First-principles data

Q: What does HISS give for an atomically thin sheet of Ge<sub>2</sub>PtS<sub>2</sub>Te<sub>2</sub>?
A: The electron affinity is 4.8 eV.

Task: estimate the PET-OMAD-S (machine-learned potential) result for ordered MgS<sub>0.5</sub>Te<sub>0.5</sub> (space group I-42d).
Answer: formation energy -1.1 eV per atom

Q: What does hybrid DFT (HSE06) give for Au at the Ni position in inverse spinel Fe<sub>2</sub>NiO<sub>4</sub> (space group Imma) (1 in 4) (remark: doubtful)?
A: The calculated widest gap near the Fermi level is 0.637 eV, the calculated gap between filled and empty levels is 0.637 eV, the net spin moment of the cell is 37 μB and the largest spin moment on one atom is 4.263 μB.

Q: What does DFT (PBEsol) give for a neutral In vacancy defect (site 3 of 5) in ordered InP<sub>0.2</sub>As<sub>0.2</sub>Sb<sub>0.6</sub> (space group Imm2) (30-atom cell)?
A: The calculated gap between filled and empty levels is 0.000 eV.

Q: What does TM give for a (001)-oriented surface of CoNiSi (cobalt nickel silicide) (space group Pnma) (3.5 Å film)?
A: The net magnetic moment is 0.3 μB per atom.

Q: What does DFT (LDA) give for a (110)-oriented surface of W-Cr compound WCr (space group Pm-3m) (6.4 Å film)?
A: The density of states within about 0.2 eV of the Fermi level is 1.158 states/eV per atom.

Task: estimate the DFT (PBEsol) result for Hf<sub>3</sub>Pt<sub>4</sub>Si<sub>4</sub> (hafnium platinum silicide) (space group C2/m).
Answer: density of states within about 0.4 eV of the Fermi level 0.313 states/eV per atom

Q: What does hybrid DFT (HSE06) give for a (0001)-oriented surface of MgMn<sub>2</sub>F<sub>6</sub> (magnesium manganese fluoride) (space group R-3) (10.1 Å film)?
A: The mean distance to the nearest neighbour is 2.051 Å, the distance between the film's outermost nuclei is 6.837 Å and the shortest distance between two atoms is 2.025 Å.